Simulation summary

Ge-Ge bond oxidation by aqueous H2O2 in wet etching of germanium (modeled as a GeH2(GeH3)-GeH3 cluster), etchant conc. 1 M, single-step oxidation, 2 added explicit H₂O by B3LYP-D4/C-PCM (remark: this method missed its lab check; ωB97M-V's barriers for Ge and SiGe are far above those from measured etch rates) => Gibbs energy rise at 25 °C (between the two points that set ωB97M-V's barrier) 156.5 kJ/mol
H3O⁺-assisted cleavage of the Mo–O bond by HF in water for the MoO2(OH)-OMoO2OH cluster model of MoO3, route starting with metal binding of the new group, in 1 M pre-associated etchant with 3 extra explicit solvent waters by B3LYP-D4/C-PCM (remark: this method missed its lab check; rough, as its top isn't a saddle; the metal has fewer neighbors than in many solids, so may react far more easily than its film; the metal may hold too few waters; ωB97M-V's barriers on metals are below measured ones; forms with a further bridge, which can be much lower, were left out) => Gibbs energy rise at 25 °C (between the two points that set ωB97M-V's barrier) 42.0 kJ/mol
Al(OH)F(H2O)–NHAl(OH)2(H2O) + H3O⁺(aq) (Al–N acid hydrolysis, AlN cluster model), hydrolytic pathway, 1 M etchant, 3 added explicit waters by B3LYP-D4/C-PCM (remark: this method missed its lab check; the metal has fewer neighbors than in many solids, so may react far more easily than its film; the metal may hold too few waters; ωB97M-V's barriers on metals are below measured ones; forms with a further bridge, which can be much lower, were left out) => Gibbs energy rise at 25 °C (between the two points that set ωB97M-V's barrier) 67.8 kJ/mol
aqueous cleavage of the Si-H bond of Si(OH)-H on an edge of a ten-atom cage cut from silicon and capped with H, as on a (100) face (a cluster model of silicon) by OH⁻ with N(CH3)4⁺, with 3 extra water molecules treated explicitly, 1 mol L⁻¹ preassembled etchant, via an associative pathway by B3LYP-D4/C-PCM (remark: this method missed its lab check) => Gibbs energy rise at 25 °C (between the two points that set ωB97M-V's barrier) 77.0 kJ/mol
aqueous-phase scission of the silicon–germanium bond in Si(GeH3)3-GeH3 (a molecular model for SiGe) by the NH2O⁻ ion, 1 M etchant, 3 more waters treated explicitly, associative channel by B3LYP-D4/C-PCM (remark: this method missed its lab check; ωB97M-V's barriers for Ge and SiGe are far above those from measured etch rates) => Gibbs energy rise at 25 °C (between the two points that set ωB97M-V's barrier) 80.7 kJ/mol
oxidation of the Si–C bond in Si(OSiH3)2(OH)-CH3 (a cluster model of a low-k organosilicate dielectric) by aqueous H2O2, stepwise oxidation mechanism, 3 additional explicit waters, etchant concentration 1 mol/L by B3LYP-D4/C-PCM (remark: this method missed its lab check) => Gibbs energy rise at 25 °C (between the two points that set ωB97M-V's barrier) 161.9 kJ/mol
attack by H2O2, with retention of its O–O bond, that ruptures the Zr–O bond of a Zr(OH)F2-OZr(OH)3 cluster representing ZrO2 in aqueous medium, pathway with the entering group first bound to the metal, at 1 M etchant with 3 more explicit waters by B3LYP-D4/C-PCM (remark: this method missed its lab check; the metal has fewer neighbors than in many solids, so may react far more easily than its film; the metal may hold too few waters; ωB97M-V's barriers on metals are below measured ones; forms with a further bridge, which can be much lower, were left out) => Gibbs energy rise at 25 °C (between the two points that set ωB97M-V's barrier) 54.4 kJ/mol
Ge-N cleavage by aqueous HF2⁻ etchant on surface-oxidized Ge nitride (surface cluster model GeF3-NHGe(OH)3), 1 M etchant, 3 more waters treated explicitly, associative channel by B3LYP-D4/C-PCM (remark: this method missed its lab check) => Gibbs energy rise at 25 °C (between the two points that set ωB97M-V's barrier) 51.9 kJ/mol
Si-O bond-breaking step in wet etching of low-k SiCOH (modeled by the Si(CH3)(OH)2-OSiH3 cluster) by H3PO4 in water, no further explicit solvent waters, etchant at 1 M, direct pathway, no adduct by B3LYP-D4/C-PCM (remark: this method missed its lab check) => Gibbs energy rise at 25 °C (between the two points that set ωB97M-V's barrier) 104.2 kJ/mol
the aqueous cleavage of the Si-Cl bond of Si(SiH3)3-Cl (a cluster model of silicon after a halogen's etch) by water, 2 further explicit waters, in pure water, associative path by B3LYP-D4/C-PCM (remark: this method missed its lab check) => Gibbs energy rise at 25 °C (between the two points that set ωB97M-V's barrier) 40.4 kJ/mol
the aqueous cleavage of the Si-Ge bond of SiH2(GeH3)-GeH3 (a cluster model of SiGe) by HF2⁻, 4 further explicit waters, etchant at 1 mol/L, associative path by B3LYP-D4/C-PCM (remark: this method missed its lab check; ωB97M-V's barriers for Ge and SiGe are far above those from measured etch rates) => Gibbs energy rise at 25 °C (between the two points that set ωB97M-V's barrier) 101.3 kJ/mol
water-induced rupture of the Ge–Ge bond in the model germanium cluster GeH(GeH3)(OH)-GeH3 with the aid of NH3 in aqueous medium, 1 M etchant, 3 more waters treated explicitly, associative channel by B3LYP-D4/C-PCM (remark: this method missed its lab check; ωB97M-V's barriers for Ge and SiGe are far above those from measured etch rates) => Gibbs energy rise at 25 °C (between the two points that set ωB97M-V's barrier) 114.4 kJ/mol
the aqueous cleavage of the Ge-Ge bond of GeH2(OH)-GeH3 (a cluster model of germanium) by water (helped by NH3), 3 further explicit waters, etchant at 1 mol/L, associative path by B3LYP-D4/C-PCM (remark: this method missed its lab check; ωB97M-V's barriers for Ge and SiGe are far above those from measured etch rates) => Gibbs energy rise at 25 °C (between the two points that set ωB97M-V's barrier) 113.3 kJ/mol
the aqueous cleavage of the Zn-S bond of Zn(OH)(H2O)2-SH (a cluster model of ZnS) by HCl, 3 further explicit waters, etchant at 1 mol/L, its parts already together, a path on which the metal first binds the new group by B3LYP-D4/C-PCM (remark: this method missed its lab check; the metal has fewer neighbors than in many solids, so may react far more easily than its film; the metal may hold too few waters; ωB97M-V's barriers on metals are below measured ones) => Gibbs energy rise at 25 °C (between the two points that set ωB97M-V's barrier) 66.3 kJ/mol
H3O⁺-assisted cleavage of the In–O bond by HF in water for the In(OH)F(H2O)-OIn(OH)2(H2O) cluster model of In2O3, route starting with metal binding of the new group, in 1 M pre-associated etchant with 3 extra explicit solvent waters by B3LYP-D4/C-PCM (remark: this method missed its lab check; a structure keeps a stray imaginary mode; the metal has fewer neighbors than in many solids, so may react far more easily than its film; the metal may hold too few waters; ωB97M-V's barriers on metals are below measured ones; forms with a further bridge, which can be much lower, were left out) => Gibbs energy rise at 25 °C (between the two points that set ωB97M-V's barrier) 58.9 kJ/mol
cleavage of the Ti–O bond by HF in water for the Ti(OH)3-OTi(OH)3 cluster model of TiO2, pathway with the entering group first bound to the metal, at 1 M etchant with 4 more explicit waters by B3LYP-D4/C-PCM (remark: this method missed its lab check; the metal has fewer neighbors than in many solids, so may react far more easily than its film; the metal may hold too few waters; ωB97M-V's barriers on metals are below measured ones; forms with a further bridge, which can be much lower, were left out) => Gibbs energy rise at 25 °C (between the two points that set ωB97M-V's barrier) 26.8 kJ/mol